Computed values

TiAu5Cd [Cm] by DFT (r2SCAN) → magnetic moment per atom 0.0 μB per atom
Si: silicon with 1 C, 1 F and 1 H added, and 2 Si removed, structure f0574e by PBEsol → energy relative to the starting structure -0.84 eV
CuTlS [P4/nmm] by r2SCAN+rVV10 → cell volume per atom 20 Å³/atom
La2CsH2S2(0001) slab [R-3m] by DFT (r2SCAN) → surface energy σ 0.4 J/m2
Sc2ZnO4 spinel by DFT (r2SCAN) → ΔEf -3.2 eV atom⁻¹
PbTlPd(010) slab [Fmmm] by DFT (r2SCAN) → work function φ 4.0 eV
TaBiBr6 [P-6m2] by optB86b-vdW → ΔEf -0.5 eV atom⁻¹
YPd2Si2 [I4/mmm], (001) surface by DFT (r2SCAN) → surface energy σ 1.8 J/m2